First-principles data

crystal  space group  system  method  result
CoMnSi4 (110) surface  C2/m, no. 12  NSP calculation  r2SCAN  E_vac − E_F 5.0 eV
Co3Fe  P4/mmm, no. 123  -  r2SCAN  net magnetization 2.1 Bohr magnetons per atom
BiScO4  I-4m2  -  G0W0 with spin-orbit coupling  calculated VBM–CBM gap 3.0 eV
Ba2ErPaO6  C2/m  -  r²SCAN+rVV10  V/N 16 Å³ per atom